tetragonal In3PtY4 (space group P4/mmm) | DFT-r2SCAN | stiffness matrix element C11 96.5 GPa | stiffness matrix element C12 53.8 GPa | stiffness matrix element C13 62.8 GPa | stiffness matrix element C33 81.0 GPa | stiffness matrix element C44 43.7 GPa | stiffness matrix element C66 40.4 GPa
cubic Mg2NiRh (space group Fm-3m) | DFT-r2SCAN | stiffness matrix element C11 167 GPa | stiffness matrix element C12 88.3 GPa | stiffness matrix element C44 80.8 GPa
trigonal SbSe (space group P-3m1) | r²SCAN+rVV10 | stiffness matrix element C11 90.4 GPa | stiffness matrix element C12 26.6 GPa | stiffness matrix element C13 22.7 GPa | stiffness matrix element C33 30.5 GPa | stiffness matrix element C44 21.2 GPa | stiffness matrix element C14 11.6 GPa
monoclinic GeO5RuSr (space group C2/c) | DFT-r2SCAN | stiffness matrix element C44 18.1 GPa | stiffness matrix element C55 86.5 GPa | stiffness matrix element C66 29.4 GPa | stiffness matrix element C15 42.0 GPa | stiffness matrix element C25 9.7 GPa | stiffness matrix element C35 -42.8 GPa
monoclinic BiF7Sr (space group P2_1/m) | DFT-r2SCAN | stiffness matrix element C11 72.7 GPa | stiffness matrix element C12 40.7 GPa | stiffness matrix element C13 27.5 GPa | stiffness matrix element C22 90.2 GPa | stiffness matrix element C23 39.4 GPa | stiffness matrix element C33 95.9 GPa
triclinic C10H18O4Sn2 (space group P-1) | r²SCAN+rVV10 | stiffness matrix element C44 17.6 GPa | stiffness matrix element C55 10.6 GPa | stiffness matrix element C66 9.4 GPa | stiffness matrix element C14 6.2 GPa | stiffness matrix element C15 3.5 GPa | stiffness matrix element C16 6.4 GPa
monoclinic Ca3Ga2Sr2 (space group C2/m) | DFT-r2SCAN | stiffness matrix element C11 30.4 GPa | stiffness matrix element C12 18.1 GPa | stiffness matrix element C13 18.8 GPa | stiffness matrix element C22 34.4 GPa | stiffness matrix element C23 11.9 GPa | stiffness matrix element C33 40.4 GPa
tetragonal CaGaIn5 (space group P4/mmm) | DFT-r2SCAN | stiffness matrix element C11 61.1 GPa | stiffness matrix element C12 28.4 GPa | stiffness matrix element C13 38.5 GPa | stiffness matrix element C33 57.3 GPa | stiffness matrix element C44 11.5 GPa | stiffness matrix element C66 12.5 GPa
Na2In2SeS3 (space group C2) | r²SCAN+rVV10 | stiffness matrix element C46 6.9 GPa
trigonal ordered CdTe0.2Se0.8 (space group P3m1) | r²SCAN+rVV10 | stiffness matrix element C11 70.4 GPa | stiffness matrix element C12 44.2 GPa | stiffness matrix element C13 37.5 GPa | stiffness matrix element C33 80.2 GPa | stiffness matrix element C44 11.6 GPa | stiffness matrix element C14 -0.6 GPa
tetragonal FNdSe (space group P4/nmm) | DFT-r2SCAN | stiffness matrix element C11 158 GPa | stiffness matrix element C12 64.8 GPa | stiffness matrix element C13 70.5 GPa | stiffness matrix element C33 131 GPa | stiffness matrix element C44 51.2 GPa | stiffness matrix element C66 65.4 GPa
orthorhombic NiPt3Sc2 (space group Cmmm) | DFT-r2SCAN | stiffness matrix element C44 75.3 GPa | stiffness matrix element C55 97.1 GPa | stiffness matrix element C66 102 GPa